{"compound": "Y6UO12", "space_group": "R-3", "method": "HSE", "remark": "or more", "HSE06 electron effective mass along the lightest direction [m_0]": 50, "effective mass m* of electrons along the axis of largest mass from the HSE06 hybrid functional [m_0]": 50}
{"compound": "CdZnS2", "space_group": "P-4m2", "system": "carriers: electrons", "method": "HSE", "HSE06 electron effective mass along the lightest direction [m_0]": 0.19, "effective mass m* of electrons along the axis of largest mass from the HSE06 hybrid functional [m_0]": 0.20, "assured electron DOS mass mde calculated with the HSE06 hybrid functional [m_0]": 0.19, "electron complexity factor (HSE06)": 1, "assured Nv*K* for electrons (HSE06)": 1, "smallest HSE06-calculated vertical energy difference between the electron band and the next band near the CB edge [eV]": 1.91}
{"compound": "Cu2MgSnTe4", "space_group": "I-42m", "system": "carriers: electrons", "method": "HSE", "HSE06 electron effective mass along the lightest direction [m_0]": 0.19, "effective mass m* of electrons along the axis of largest mass from the HSE06 hybrid functional [m_0]": 0.19, "assured electron DOS mass mde calculated with the HSE06 hybrid functional [m_0]": 0.13, "electron complexity factor (HSE06)": 1, "assured Nv*K* for electrons (HSE06)": 0.9, "smallest HSE06-calculated vertical energy difference between the electron band and the next band near the CB edge [eV]": 1.23}
{"compound": "β-indium monoselenide", "system": "carriers: electrons", "method": "HSE", "HSE06 electron effective mass along the lightest direction [m_0]": 0.11, "effective mass m* of electrons along the axis of largest mass from the HSE06 hybrid functional [m_0]": 0.15, "assured electron DOS mass mde calculated with the HSE06 hybrid functional [m_0]": 0.13, "electron complexity factor (HSE06)": 1, "assured Nv*K* for electrons (HSE06)": 1, "smallest HSE06-calculated vertical energy difference between the electron band and the next band near the CB edge [eV]": 1.08}